Simulation summary

H-transfer step from adsorbed CH3N(C)CH3 to the Ru(0001) surface, CH3N(C)CH3* → CH3N(C)CH2* + H* | harmonic transition-state theory on r²SCAN+rVV10//rev-vdW-DF2 (remark: the same calculation in rev-vdW-DF2 missed its lab check on barriers) | decadic logarithm of the forward rate coefficient in s⁻¹ at 200 °C 5.1 | decadic logarithm of the forward rate coefficient in s⁻¹ at 300 °C 6.4 | decadic logarithm of the forward rate coefficient in s⁻¹ at 400 °C 7.3 | log₁₀(k_−1/s⁻¹), reverse step, per site with θ = 1 for each reacting adsorbate, T = 300 °C 5.4